Computed values

| compound | case | functional | mean Hf–O(phenolic) bond length [Å] | avg. d(Hf–O_carboxyl) [Å] | average Hf–O distance to the coordinated water molecules [Å] | no. of H-bonds donated to outer H₂O | number of hydrogen bonds donated to the solute by outer-shell water molecules |
|---|---|---|---|---|---|---|---|
| aqueous [Hf(C7H4O3)(H2O)6]²⁺ ion | square antiprismatic, singlet, ligand bound by 1 carboxyl O and 1 phenolic O; ligand, in any protonation state: salicylate | B3LYP-D4/C-PCM with 12 explicit outer waters | 2.084 | 2.148 | 2.268 | 12 | 3 |